Q: What does transition-state theory on rev-vdW-DF2//r2SCAN+rVV10 give for the reaction Ru(chd)(CO)2* + H2 → RuH(CO)2(chd·H)* (and then RuC8H10O2 leaves to the gas) on methylated amorphous SiO2 (a model of SiOCH), with 2.8 Si-CH3 and 1.4 OH per nm², carrying the product of Ru(chd)(CO)3 → Ru(chd)(CO)2* + CO (surface cell area 1.45 nm², p = 10 Pa) (remark: not checked against measurements; one patch of a glass that a learned potential made; the slab may have a lower form)?
A: The log10 of the rate constant of the reaction from the adsorbed state in s⁻¹ (250 °C) is 6.7.

Q: What does transition-state theory on rev-vdW-DF2//r2SCAN+rVV10 give for the reaction [CH3O3S]* + Hf(NMe2)4 → NMe2* + [CH3O3S]Hf(NMe2)3 (Hf(NMe2)4 = tetrakis(dimethylamido)hafnium) at a full inhibitor layer of methanesulfonic acid (bound by MeSO3H + NH2* → CH3SO3* + NH3; 3.4 per nm²), less one molecule per cell, on amorphous Si3N4 with 4.3 NH2 and 4.3 NH per nm² (1.16 nm² cell, gas at 10 Pa) (remark: not checked against measurements; an unconfirmed saddle; its edge-sharing tetrahedra may be unusually reactive; one patch of a glass that a learned potential made; the slab has a lower form; with estimated vibrations)?
A: The log10 of the rate constant of the reaction from the adsorbed state in s⁻¹ (250 °C) is -4.6.